Task: estimate the RPBE+SOC result for InN2Sc (P4/mmm, #123).
Answer: mean atomic volume 12.6 Å3/atom

Task: estimate the GGA-PBEsol result for AgCuN (P6_3/mmc, #194) (initial symmetry P63/mmc).
Answer: N(E) within ~0.2 eV of E_F 0.614 states/eV per atom

Q: What does GGA-PBEsol give for Al12CuRu (Amm2, #38) (10 GPa)?
A: The lowest zone-centre optic mode frequency (negative when imaginary) is -43.36 cm-1.

Task: estimate the MACE-MPA-0 (machine-learned potential) result for tetragonal AgNbO3.
Answer: total energy with respect to the Pm-3m structure -16.72 meV per atom

Q: What does GGA-PBE give for Al3PAs2 (I-4m2) (on the lattice of Ga3PAs2)?
A: The θ_D from elastic constants is 424.1 K.

Q: What does BLYP give for Al7CuRu8 (I4/mmm, #139)?
A: The N(E) within ~0.4 eV of E_F is 0.836 states/eV per atom.

Task: estimate the MACE-MPA-0 (machine-learned potential) result for TiVC2 (P4/mmm).
Answer: VRH shear modulus G 195.4 GPa, Hill-averaged Young's modulus 485.5 GPa, second-order elastic constant C11 570.5 GPa, second-order elastic constant C12 240.0 GPa, second-order elastic constant C13 133.8 GPa and second-order elastic constant C33 671.9 GPa

Task: estimate the GFN1-xTB (tight binding) result for Ge7Sn (P3m1) (+2% biaxial strain in the (0001) plane).
Answer: E_strained − E_unstrained 6.157 meV per atom and avg. in-plane stress (+ = tension) 2.082 GPa

Task: estimate the PBE+D3(BJ) result for BGaNP (P-6m2, #187) ((0001)-plane biaxial strain: +2.4%, cell clamped out of plane).
Answer: avg. NN distance r_NN 1.891 angstrom, shortest P–neighbor distance in the first coordination shell 1.891 angstrom and distance from P to its farthest first-shell neighbor 1.891 angstrom

Task: estimate the GGA-PBEsol result for MgZn5S6 (P3m1).
Answer: formation energy from the elements -0.91 eV/atom

Task: estimate the WC result for NbO6Zr2 (P-3m1, #164) (ε_biax = +2.4% in the (0001) plane).
Answer: mean atomic volume 10.8 Å3/atom

Q: What does mBJ give for Be2InN2Cl (P-6m2) (remark: doubtful)?
A: The orientationally averaged effective hole mass (harmonic average) is 0.980 m_0.

Q: What does rSCAN give for AgAlMo3Nb3 (Pmm2, #25) (+2.4% strain applied along the [010] axis)?
A: The N(E) within ~0.2 eV of E_F is 1.016 states/eV per atom.

Task: estimate the GFN1-xTB (tight binding) result for CGeSi6 (R3, #146).
Answer: mean atomic volume 17.7 Å3/atom

Q: What does GGA-PBEsol give for Ba2O6SnTi (Fm-3m, #225) (6 GPa)?
A: The cell parameter a is 8.013 angstrom, the crystallographic density D_x is 6.934 g/cm3, the avg. NN distance r_NN is 2.141 angstrom, the shortest Ti–neighbor distance in the first coordination shell is 1.956 angstrom, the distance from Ti to its farthest first-shell neighbor is 1.956 angstrom and the dilatation ΔV/V is -3.284 %.

Q: What does r2SCAN meta-GGA give for Hf5N6Zr (P2/m, #10) (-0.5% strain applied along the [010] axis)?
A: The N(E) within ~0.4 eV of E_F is 0.286 states/eV per atom, the E_strained − E_unstrained is 0.367 meV per atom and the axial stress under uniaxial loading (tensile positive) is -1.846 GPa.

Q: What does MACE-MPA-0 (machine-learned potential) give for NbSi6Ta2 (C222, #21)?
A: The mean atomic volume is 14.5 Å3/atom.

Task: estimate the GGA-PBEsol result for Cd5S5SeZn (P3m1, #156) (0.5 GPa).
Answer: calculated bandgap 0.61 eV

Q: What does GGA-PBE give for Ag3Cu3Sn2 (Pmm2, #25) (ε_biax = +1.5% in the (100) plane)?
A: The calculated bandgap is 0.00 eV.

Q: What does vdW-DF-cx give for AsCa3Sb (Pmm2, #25) (ε_biax = +2% in the (001) plane)?
A: The E_strained − E_unstrained is 5.812 meV per atom and the avg. in-plane stress (+ = tension) is 1.284 GPa.

Q: What does GGA-PBEsol give for CsF2Na (R-3m, #166) (ε_biax = +1% in the (0001) plane)?
A: The average electron effective mass is 0.44 m_0.

Task: estimate the r2SCAN meta-GGA result for AsB2N (Pm, #6).
Answer: cell parameter a 5.778 angstrom, unit cell dimension b 2.870 angstrom, cell parameter along the c axis 7.435 angstrom, crystallographic density D_x 4.500 g/cm3, avg. NN distance r_NN 1.686 angstrom and angle between the a and c axes of the conventional cell 96.94 °

Task: estimate the rVV10 result for Mo3Te8Zr (Pm, #6) (+2.4% strain applied along the [001] axis).
Answer: calculated bandgap 0.00 eV

Task: estimate the GGA-PBE result for Cu7Mo6 (R-3m, #166) (remark: doubtful: it includes the strain energy of another functional's geometry).
Answer: formation energy from the elements 0.22 eV/atom